Simulation summary

Experimentally, undoped Li2O (Fm-3m) has a band gap of 8.0 eV (single crystal). With GGA-PBEsol, we obtain for a Cd dopant on a Li site (Cd_Li) (3-fold site) in anticotunnite Li2O (site fraction 1/32) a theoretical largest E_g near the Fermi energy of 2.911 eV and a theoretical HOMO-LUMO gap of 0.056 eV.

With TM, we obtain for MnKCsCl4Br2 (I-4m2, tetragonal) a total magnetic moment per atom of 0.33 Bohr magnetons per atom.

With rSCAN, we obtain for TiGe2 (P21/m, monoclinic) (remark: doubtful: the average over energy may be far from the value at the Fermi level itself, and can even change the other way) a density of states within about 0.4 eV of the Fermi energy of 0.365 states/eV per atom.

Calculations on the (110) surface of Y2CoZn (Fm-3m) (12.0 Å film) with HSE yield a vacuum work function of 3.32 eV.

Calculations on a Ni dopant on a Zn site (Ni_Zn) in ZnPdLaGe2 (I-4m2, tetragonal) (site fraction 1/5) with optPBE-vdW yield a density of states within about 0.4 eV of the Fermi energy of 0.372 states/eV per atom.

Calculations on Ti substituting for Nb in 1T-NbTe2 (P-3m1) (1 in 9) with OFR2 yield a density of states within about 0.4 eV of the Fermi energy of 0.609 states/eV per atom.

With GGA-PBEsol, we obtain for RuCo2Ni3Cu2 (C2/m) a ΔE_f of 0.15 eV atom⁻¹.

With GGA-PBEsol, we obtain for In3AlSc2N6 (P31m, trigonal) a transverse acoustic velocity v_T in polycrystalline form of 3.202 km s⁻¹ and a Debye temperature derived from elastic moduli of 442.6 K.

Calculations on neutral O in an interstitial position (O_i) in Al2Cr3TaC2 (P3m1, trigonal) (32 atoms per supercell) with r²SCAN (remark: doubtful: the average over energy may be far from the value at the Fermi level itself, and can even change the other way) yield a density of states within about 0.4 eV of the Fermi energy of 0.647 states/eV per atom.

Calculations on InScS3 (Cc, monoclinic) with GAM yield a theoretical largest E_g near the Fermi energy of 1.810 eV and a theoretical HOMO-LUMO gap of 1.810 eV.

Calculations on InMgPd8Pt2Ge2 (I4/mmm, tetragonal) with PET-OMat-S (machine-learned potential) yield a volume of 16.4 Å³ per atom.

Calculations on a Tl dopant on an In site (Tl_In) in ordered IrIn0.2Al0.8 (P4/mmm, tetragonal) (site fraction 1/4) with r²SCAN yield a unit cell dimension a of 2.983 Å, a c-axis length of 15.92 Å, a mean dopant–neighbour distance over the 12 closest atoms of 2.927 Å and a volume change per atom of 0.419 %.

Calculations on a neutral Ag-site vacancy (V_Ag) (site 2 of 2) in Ag3Pd12Rh (P4/mmm, tetragonal) (32 atoms per supercell) with r²SCAN (remark: doubtful) yield a density of states within about 0.4 eV of the Fermi energy of 0.990 states/eV per atom and a cell spin magnetic moment of 9.923 μ_B.

Calculations on K2PdHg2Cl8 (C2/m) with GGA-PBEsol yield a ΔE_f of -1.09 eV atom⁻¹.

Calculations on CoSc2SiGe (010) (C2/m, monoclinic) (slab thickness = 3.9 Å) with DFT-LDA yield a density of states within about 0.2 eV of the Fermi energy of 0.986 states/eV per atom.

Calculations on Zn substituting for Cu (6-fold site) in LaCu7O12 (Im-3) (1 in 14) with HSE (remark: doubtful: the cells may be in different spin or electronic states, so their differences needn't come from the stated change) yield a density of states within about 0.4 eV of the Fermi energy of 0.199 states/eV per atom.

Calculations on a Co dopant on a Rh site (Co_Rh) in RhIr3Y2 (R-3m, rhombohedral) (site fraction 1/4) with r²SCAN yield a density of states within about 0.4 eV of the Fermi energy of 0.756 states/eV per atom.

With r2SCAN+rVV10, we obtain for LaNiGe2 (Pnma) a volume of 19.3 Å³ per atom.

In experiments on MoZnO4 (wolframite, P2/c), the band gap is 3.22 eV. Calculations on MoZnO4 (C2/c, monoclinic) with HISS yield a theoretical energy gap of 4.72 eV.

With vdW-DF-cx, we obtain for a (110)-oriented slab of CuTiHf (thickness of about 11 Å, with substitution of the outermost Cu by Au) a total magnetic moment per atom of 0.21 Bohr magnetons per atom.

With AM05, we obtain for a neutral Zn antisite on the Ni site (Zn_Ni) in ZnNi4Sc (F-43m, cubic) (24 atoms per supercell) a density of states within about 0.4 eV of the Fermi energy of 0.709 states/eV per atom.

With r²SCAN, we obtain for GaCdSbSe (11-20) (R3m, rhombohedral) (slab thickness = 19.4 Å) an ionization potential of 5.11 eV.

Calculations on Al3InAs2Sb2 (P3m1, trigonal) with HSE yield a unit cell dimension a of 4.241 Å, a c-axis length of 14.04 Å, a ρ of 4.472 g/cc, an average nearest-neighbor distance of 2.577 Å and a min. internuclear distance of 2.480 Å.

Calculations on Zr4SiC2 (Cmcm) with PET-MAD-S 1.6 (machine-learned potential) yield a B_0 of 147 GPa.

Calculations on a neutral Pb-site vacancy (V_Pb) (site 4 of 4) in SnPb4SeTe4 (I4mm, tetragonal) (30-atom supercell, referenced to the pure elements) with vdW-DF-cx (remark: doubtful: it includes the strain energy of another functional's geometry) yield a formation energy E_f of 2.32 eV.

With TASK, we obtain for ReCoSr2O6 (P21/c, monoclinic) (remark: not the ground state; doubtful) a maximum local spin moment of 2.714 μ_B.

With r²SCAN, we obtain for the (110) surface of Nb2RhCo (P4/mmm) (4.0 Å film) a density of states within about 0.2 eV of the Fermi energy of 1.413 states/eV per atom.

With HSE, we obtain for a Zn dopant on a Pt site (Zn_Pt) (11-fold site) in Pt2Si (P31m, trigonal) (site fraction 1/18) an energy of substitution of 0.47 eV.

With GGA-PBEsol, we obtain for the (100) surface of Pb2CdS3 (Imm2) (4.2 Å film) an ionization potential of 5.12 eV.

With r²SCAN, we obtain for Fe5CoRh2 (I4/mmm) a density of states within about 0.4 eV of the Fermi energy of 0.394 states/eV per atom, a spin polarization P close to the Fermi level of -38.13 %, a G_Hill of 105.3 GPa, a Hill Young's modulus E_H of 270.0 GPa, a largest normal-mode wavenumber at the simulation cell's Brillouin-zone center of 316.5 cm^-1 and a maximum local spin moment of 3.209 μ_B.

With HISS, we obtain for Co7Zr4Ge6 (Im-3m, cubic) a density of states within about 0.4 eV of the Fermi energy of 0.476 states/eV per atom.

Calculations on a neutral Ti-site vacancy (V_Ti) (site 1 of 2) in Ti3SiO8 (P2/m, monoclinic) (48 atoms per supercell) with HSE yield a theoretical largest E_g near the Fermi energy of 1.595 eV, a theoretical HOMO-LUMO gap of 0.091 eV, a cell spin magnetic moment of 4 μ_B and a maximum local spin moment of 0.773 μ_B.